With DFT-PBEsol, we obtain for Mg2 S3 Te1 Zn2 (Cm, no. 8) (remark: doubtful) a hole mass (harmonic mean over directions) of 0.419 m_e.
Calculations on Cu3 Ti1 (P4/mmm, no. 123) with DFT (r2SCAN) yield a density of states within about 0.2 eV of the Fermi level of 0.699 states/eV per atom, a mean Fermi velocity of 4.445 10⁵ m/s, a Drude plasma energy (mean over directions) of 5.889 eV, a Drude plasma energy (in the basal plane) of 6.183 eV, a Drude plasma energy (along c) of 5.252 eV and a resistivity times mean free path, ρλ (mean over directions) of 7.369 10⁻¹⁶ Ω m².